1. Pt8PdAu3 [C2/m]: r2SCAN meta-GGA polycrystalline longitudinal elastic wave velocity vl 3.814 km/s, S-wave velocity of the polycrystalline material 1.519 km/s, Debye temperature from elastic wave velocities 204.2 K
2. Sr4Au4InAg3 [P1]: DFT (PBEsol) polycrystalline longitudinal elastic wave velocity vl 3.078 km/s, S-wave velocity of the polycrystalline material 1.467 km/s, Debye temperature from elastic wave velocities 169.1 K
3. tetragonal LiAgGa2Se4 [I-4, #82]: N12 polycrystalline longitudinal elastic wave velocity vl 3.778 km/s, S-wave velocity of the polycrystalline material 1.961 km/s, Debye temperature from elastic wave velocities 227.1 K
4. tetragonal ScZrCoZn [P4mm, #99]: DFT (PBEsol) polycrystalline longitudinal elastic wave velocity vl 5.069 km/s, S-wave velocity of the polycrystalline material 2.562 km/s, Debye temperature from elastic wave velocities 335.7 K
5. monoclinic ordered RbKAgAs0.5P0.5 [Pm, #6]: N12 polycrystalline longitudinal elastic wave velocity vl 2.923 km/s, S-wave velocity of the polycrystalline material 1.596 km/s, Debye temperature from elastic wave velocities 170.0 K
6. BaSr2Pd6Sn3 [C2/m]: r2SCAN meta-GGA polycrystalline longitudinal elastic wave velocity vl 3.600 km/s, S-wave velocity of the polycrystalline material 1.877 km/s, Debye temperature from elastic wave velocities 214.7 K
7. orthorhombic ordered Cd0.25Zn0.75Te0.75Se0.25 [Pmm2, #25]: DFT (PBEsol) polycrystalline longitudinal elastic wave velocity vl 3.702 km/s, S-wave velocity of the polycrystalline material 1.938 km/s, Debye temperature from elastic wave velocities 212.9 K
8. hexagonal Hf6Se5S [P-62m, #189]: DFT (PBEsol) polycrystalline longitudinal elastic wave velocity vl 4.787 km/s, S-wave velocity of the polycrystalline material 2.803 km/s, Debye temperature from elastic wave velocities 351.1 K
9. LiScAuGa [F-43m]: PET-MAD-S 1.6 (machine-learned potential) polycrystalline longitudinal elastic wave velocity vl 4.185 km/s, S-wave velocity of the polycrystalline material 2.102 km/s, Debye temperature from elastic wave velocities 275.6 K
10. half-Heusler HfIrBi: PET-OMAD-S (machine-learned potential) polycrystalline longitudinal elastic wave velocity vl 3.514 km/s, S-wave velocity of the polycrystalline material 1.676 km/s, Debye temperature from elastic wave velocities 201.3 K
11. tetragonal HfThSi2O8 [I-4m2, #119]: r2SCAN meta-GGA polycrystalline longitudinal elastic wave velocity vl 6.738 km/s, S-wave velocity of the polycrystalline material 3.443 km/s, Debye temperature from elastic wave velocities 500.7 K
12. Cu2AlGaI8 [C2]: DFT (PBEsol) polycrystalline longitudinal elastic wave velocity vl 1.972 km/s, S-wave velocity of the polycrystalline material 1.220 km/s, Debye temperature from elastic wave velocities 121.8 K
13. cubic MoFeCoSi [F-43m, #216]: PET-OMat-S (machine-learned potential) polycrystalline longitudinal elastic wave velocity vl 6.195 km/s, S-wave velocity of the polycrystalline material 2.710 km/s, Debye temperature from elastic wave velocities 396.2 K
14. tetragonal Y2Hf2Ru3Ir [I4mm, #107]: DFT (PBEsol) polycrystalline longitudinal elastic wave velocity vl 4.743 km/s, S-wave velocity of the polycrystalline material 2.521 km/s, Debye temperature from elastic wave velocities 321.1 K
15. rhombohedral Ba3Be3As2PH3 [R3, #146]: DFT (PBEsol) polycrystalline longitudinal elastic wave velocity vl 4.953 km/s, S-wave velocity of the polycrystalline material 3.047 km/s, Debye temperature from elastic wave velocities 386.4 K
16. cubic ordered Mg2Sn0.5Si0.5O4 [F-43m, #216]: rigid-ion Morse (force field) polycrystalline longitudinal elastic wave velocity vl 7.430 km/s, S-wave velocity of the polycrystalline material 3.749 km/s, Debye temperature from elastic wave velocities 566.6 K